Relaxed structures from a DFT study of the reaction CHNH* → CH* + NH* on Al/Ni-terminated NiAl(110) precovered with 5.3 Al(CH3) per nm²

They can include metastable forms and reference structures, such as a clean host or a free molecule. Learned potentials proposed many of the starting structures, and made any amorphous part.

A slab (Al37C5H15Ni32), relaxed in rev-vdW-DF2 with the first 32 atoms held:
89
Lattice="9.9787 0 0 -3.3262 9.408 0 0 0 22.5" pbc="T T F"
Ni 0 0 6
Al 2.495 0 6
Ni 4.989 0 6
Al 7.484 0 6
Al -0.832 2.352 6
Ni 1.663 2.352 6
Al 4.158 2.352 6
Ni 6.652 2.352 6
Ni -1.663 4.704 6
Al 0.832 4.704 6
Ni 3.326 4.704 6
Al 5.821 4.704 6
Al -2.495 7.056 6
Ni 0 7.056 6
Al 2.495 7.056 6
Ni 4.989 7.056 6
Al 0.832 1.176 8.037
Ni 3.326 1.176 8.037
Al 5.821 1.176 8.037
Ni 8.316 1.176 8.037
Ni 0 3.528 8.037
Al 2.495 3.528 8.037
Ni 4.989 3.528 8.037
Al 7.484 3.528 8.037
Al -0.832 5.88 8.037
Ni 1.663 5.88 8.037
Al 4.158 5.88 8.037
Ni 6.653 5.88 8.037
Ni -1.663 8.232 8.037
Al 0.832 8.232 8.037
Ni 3.326 8.232 8.037
Al 5.821 8.232 8.037
Al 7.474 0.005 10.018
Al 4.162 2.349 10.036
Ni 6.662 2.355 10.045
Al 5.817 4.705 10.044
Ni 4.99 7.062 10.048
Ni 1.653 9.393 10.05
Ni 9.968 0.014 10.063
Al -0.822 2.388 10.073
Ni 1.665 2.353 10.064
Ni -1.656 4.726 10.067
Al 0.837 4.693 10.126
Ni 3.308 4.7 10.086
Ni 0.004 7.038 10.065
Al 2.486 7.027 10.073
Al -2.484 7.088 10.068
Al -0.848 9.384 10.066
Ni 3.354 1.17 11.998
Ni 8.24 1.196 11.984
Ni 4.987 3.498 11.964
Ni 6.648 5.915 12.002
Ni 3.332 8.263 11.98
Al 0.825 1.174 12.073
Al 7.421 3.585 12.139
Al -0.81 5.877 12.094
Al 4.24 5.85 12.136
Al 0.833 8.218 12.085
Al 5.754 8.289 12.141
Al 5.799 1.169 12.194
Al 2.531 3.47 12.171
Ni -1.704 8.242 12.249
Ni -0.05 3.479 12.263
Ni 1.781 5.872 12.259
Al 2.607 0.154 13.984
Al 9.028 2.114 13.987
Al 7.392 6.894 13.999
Al 2.637 7.27 13.983
Al 0.79 4.739 14.081
C 2.739 0.378 15.935
C 8.814 1.702 15.899
C 7.181 6.699 15.945
C 2.956 7.619 15.893
H 8.686 0.616 16.029
H 3.611 8.497 16
C 0.722 4.753 16.058
H 3.432 1.197 16.185
H 6.699 5.739 16.187
H 7.913 2.193 16.301
H 6.547 7.507 16.346
H 1.757 0.611 16.377
H -0.275 4.47 16.427
H 3.445 6.762 16.383
H 2.023 7.832 16.438
H -0.218 8.868 16.419
H -0.306 2.022 16.506
H 1.446 4.028 16.465
H 0.972 5.739 16.474
H -1.831 6.742 16.471
